DFT results

At the r2SCAN ΔSCF on r2SCAN+rVV10 geometries level, a Cl atom (in Cl4Nb; bonded to Nb) of reacted NbCl5 (split into Cl4Nb (on Rh) and Cl (on Rh)) on clean Rh(111) (surface concentration Γ = 1.01 nm⁻²) (remark: not checked against measurements; other products may be lower) shows a Cl 2p3/2 binding energy plus the adsorbate-free surface's work function, minus the mean 2p3/2 binding energy of the inequivalent Cl atoms bonded to Nb in gaseous NbCl5 of -2.68 eV, an initial-state part of the Cl 2p3/2 shift (relative to Cl bonded to Nb in gaseous NbCl5, the mean over its unlike such atoms, after adding the adsorbate-free surface's work function) of -0.72 eV and a final-state (screening) part of the Cl 2p3/2 shift (relative to Cl bonded to Nb in gaseous NbCl5, the mean over its unlike such atoms, after adding the adsorbate-free surface's work function) of -1.96 eV.
According to r2SCAN ΔSCF on r2SCAN+rVV10 geometries, a Cl atom (bonded to Al, and to Ru of the surface) of intact adsorbed AlMe2Cl on bare RuAl (110) substrate (surface concentration Γ = 1.00 nm⁻²) (remark: not checked against measurements; at best metastable, as a reacted form is lower) has a core-level Cl 2p3/2 binding-energy shift (relative to Cl bonded to Al in gaseous AlMe2Cl, after adding the adsorbate-free surface's work function) of -1.88 eV, an initial-state part of the Cl 2p3/2 shift (relative to Cl bonded to Al in gaseous AlMe2Cl, after adding the adsorbate-free surface's work function) of 0.94 eV and a final-state (screening) part of the Cl 2p3/2 shift (relative to Cl bonded to Al in gaseous AlMe2Cl, after adding the adsorbate-free surface's work function) of -2.82 eV.
At the PBEsol ΔSCF on r2SCAN+rVV10 geometries level, a Cl atom (in Cl3Si; bonded to Si, and to Ir of the surface) of reacted Si2Cl6 (split into Cl2Si (on Ir and O), Cl3OSi (with O from the slab, on Ir) and Cl (on Ir)) on p(2×2)-O/Ir(111) (0.25 ML, fcc hollow) (surface concentration Γ = 0.98 nm⁻²) (remark: not checked against measurements; other products may be lower) shows a BE(Cl 2p3/2) + Φ(adsorbate-free surface) − BE(Cl 2p3/2, Cl bonded to Si in Si2Cl6 gas) of -1.12 eV.
At the HSE06 ΔSCF on r2SCAN+rVV10 geometries level, a Cl atom (bonded to Al of the surface; one of 3 alike) of reacted PCl3 (split into P (on O) and 3 × Cl (on Al)) on bare alpha-Al2O3 (0001) (surface concentration Γ = 0.73 nm⁻²) (remark: not checked against measurements; other products may be lower) shows a Cl 2p3/2 core-level shift (CLS) from the line of Cl bound to P in gas-phase PCl3 of -3.03 eV.
At the PBEsol ΔSCF on r2SCAN+rVV10 geometries level, a Cl atom (bonded to Si) of intact adsorbed Si(nPr)Cl3 on clean Mo(110) (surface concentration Γ = 0.89 nm⁻²) (remark: not checked against measurements; at best metastable, as a reacted form is lower; the hole is probably overscreened in this small cell; a charge-transfer final state, so the main line may lie higher) shows a core-level Cl 2p3/2 binding-energy shift (relative to Cl bonded to Si in gaseous Si(nPr)Cl3, after adding the adsorbate-free surface's work function) of -0.76 eV.
At the HSE06 ΔSCF on r2SCAN+rVV10 geometries level, a Cl atom (in Cl3Hf; bonded to Hf; accepting an H bond from O; one of 3 alike) of the adsorbed product of the step O-H* + HfCl4 → O-HfCl3* + HCl on α-quartz SiO2(10-10) with 7.6 vicinal silanols per nm² (surface concentration Γ = 0.76 nm⁻²) (remark: not checked against measurements; the product may have lower forms) shows a Cl 2p3/2 core-level shift (CLS) from the line of Cl bound to Hf in gas-phase HfCl4 of -1.61 eV.
According to HSE06 ΔSCF on r2SCAN+rVV10 geometries, a Cl atom (bonded to Hf) of intact adsorbed HfCl4 on bare monoclinic ZrO2(-111) (coverage 0.75 per nm²) (remark: not checked against measurements; partly dissociated, with a bond stretched by over 18%) has a Cl 2p3/2 core-level shift (CLS) from the line of Cl bound to Hf in gas-phase HfCl4 of -2.50 eV.
According to r2SCAN ΔSCF on r2SCAN+rVV10 geometries, a Cl atom (bonded to 3 Ru of the surface) of reacted BCl3 (split into BCl2 (on O and Ru) and Cl (on Ru)) on Ru(0001), with a quarter layer of O in hcp hollows (2×2) (coverage 0.99 per nm²) (remark: not checked against measurements; other products may be lower) has a BE(Cl 2p3/2) + Φ(adsorbate-free surface) − BE(Cl 2p3/2, Cl bonded to B in BCl3 gas) of -2.90 eV, an initial-state term of ΔEB(Cl 2p3/2) relative to Cl attached to B in BCl3 gas, after adding the work function Φ of the adsorbate-free surface of 0.66 eV and an electronic relaxation part of the work-function-corrected chlorine 2p3/2 XPS shift vs. Cl attached to B in BCl3 vapour (Φ of the adsorbate-free surface added) of -3.56 eV.
According to r2SCAN ΔSCF on r2SCAN+rVV10 geometries, a Cl atom (in Cl3Zr; bonded to Zr; accepting an H bond from N; one of 2 alike) of the adsorbed product of the step N-H* + ZrCl4 → N-ZrCl3* + HCl on β-Si3N4 (0001) with surface densities of 6.0 nm⁻² for NH2 and 6.0 nm⁻² for NH (surface concentration Γ = 0.67 nm⁻²) (remark: not checked against measurements; the product may have lower forms) has a Cl 2p3/2 core-level shift (CLS) from the line of Cl bound to Zr in gas-phase ZrCl4 of -4.47 eV, a Cl 2p3/2 BE shift, initial-state part (reference: Cl bonded to Zr in gas-phase ZrCl4) of -3.44 eV and a Cl 2p3/2 core-level shift minus its initial-state part, relative to Cl bonded to Zr in gas-phase ZrCl4 of -1.03 eV.
According to r2SCAN ΔSCF on r2SCAN+rVV10 geometries, a Cl atom (bonded to Si, and to Ti of the surface; Cl-Si 2.39 Å, Cl-surface Ti 2.50 Å; one of 2 alike) of intact adsorbed Si(nPr)Cl3 on bare TiN (100) substrate (surface concentration Γ = 0.86 nm⁻²) (remark: not checked against measurements; at best metastable, as a reacted form is lower; a bond of the surface opens) has a core-level Cl 2p3/2 binding-energy shift (relative to Cl bonded to Si in gaseous Si(nPr)Cl3, after adding the adsorbate-free surface's work function) of -4.00 eV, an initial-state part of the Cl 2p3/2 shift (relative to Cl bonded to Si in gaseous Si(nPr)Cl3, after adding the adsorbate-free surface's work function) of -1.70 eV and a final-state (screening) part of the Cl 2p3/2 shift (relative to Cl bonded to Si in gaseous Si(nPr)Cl3, after adding the adsorbate-free surface's work function) of -2.30 eV.
According to PBEsol ΔSCF on r2SCAN+rVV10 geometries, a Cl atom (in Cl3Hf; bonded to Hf; accepting an H bond from N; one of 2 alike) of the adsorbed product of the step N-H* + HfCl4 → N-HfCl3* + HCl on aminated monoclinic HfO2(001), with 3.8 bridging NH2 and 3.8 bridging OH per nm² (coverage 0.95 per nm²) (remark: not checked against measurements; the surface is metastable, as it has a lower form; the product may have lower forms) has a Cl 2p3/2 core-level shift (CLS) from the line of Cl bound to Hf in gas-phase HfCl4 of -3.40 eV.
At the RPBE ΔSCF on r2SCAN+rVV10 geometries level, a Cl atom (bonded to 3 Cu of the surface) of reacted Al2Cl6 (split into Al2Cl5 (on Cu) and Cl (on Cu)) on clean Cu(111) (surface concentration Γ = 1.14 nm⁻²) (remark: not checked against measurements; other products may be lower) shows a work-function-corrected Cl 2p3/2 binding energy shift vs. Cl with 2 bonded Al neighbours in Al2Cl6 vapour (Φ of the adsorbate-free surface added) of -4.45 eV.